| compound | system | theory | remark | IR intensity per cell with the field normal to the surface [km/mol] |
|---|---|---|---|---|
| α-cristobalite SiO₂(101) with OSi(CH3)3 and OH surface densities of 2.4 and 2.4 nm⁻², respectively | band of the rock of CH3 bonded to Si (mixed with the antisymmetric Si-C stretch of CH3 bonded to Si; the 3rd highest in wavenumber of 3 such; one mode per cell) at the reacting site after the step O-H* + HfCl4 → O-HfCl3* + HCl, 1.6 nm² surface cell | r2SCAN+rVV10 | not checked against measurements; one of several forms of this termination; the product may have lower forms | 0.1 |
| bare silicon (001) surface with a 2×1 reconstruction | band of the antisymmetric C-H stretch of CH3 bonded to Si (2 modes per cell) at the reacting site after the step SiH3CH3(g) → SiH2CH3* + H* (at the two atoms of one dimer (bare Si and bare Si)), 2.4 nm² surface cell | rev-vdW-DF2 | not checked against measurements; the product may have lower forms | 3.2 |
| β-Si₃N₄(0001) with 6.0 NH₂/nm² and 6.0 NH/nm² | band of the symmetric N-H stretch of weakly hydrogen-bonded NH2 bonded to Si (one mode per cell) at the reacting site after the step Ru(chd)(CO)3 → Ru(chd)(CO)2* + CO (chd = 1,3-cyclohexadiene), 1.5 nm² surface cell | PBEsol | not checked against measurements; the product may have lower forms | 0.1 |
| Ru(0001), with a quarter layer of O in hcp hollows (2×2) | band of the symmetric Ru-O stretch of O bonded to In and three Ru (mixed with the O-In stretch of In bonded to two C and O; one mode per cell) at the reacting site after the step InMe3 → InMe2* + Me*, 1.0 nm² cell | PBEsol | not checked against measurements; another conformer than in r2SCAN+rVV10; the product may have lower forms | 40 |